Calculations on the reaction Al(C2H5)(acac)* → Al(C2H5)* + acac* on Al/Cu-terminated θ-CuAl2(101) (acac: acetylacetonate) with rev-vdW-DF2 yield a breaking Al-O bond distance at the TS of 2.67 Å, a rigid-slab imaginary frequency at the first-order saddle point, given as a positive number of 82 1/cm, a net atomic Bader charges summed over the adsorbate in the transition state of -0.52 e and a ΔZPE‡ (forward) of -0.04 eV.